DFT results

Compound & Space group & Case & Functional & Result \\
\hline
manganese & #166 & under 15 GPa pressure & SCAN & average DOS within approximately ±0.2 eV of the Fermi level 1.192 states/eV per atom; average v$_{F}$ 3.106 10⁵ m/s \\
BaAuInGe2 & I-4m2 & - & HSE06 hybrid DFT & average DOS within approximately ±0.2 eV of the Fermi level 0.210 states/eV per atom \\